Crystal & Case & Functional & Mean nearest-neighbor separation [Å] & Distance between the top and bottom atomic planes of the slab [Å] & Shortest interatomic distance [Å] \\
\hline
perovskite CaNbO$_{3}$ & (001) slab, 10.9 Å thick layer & r²SCAN & 2.051 & 9.995 & 1.841 \\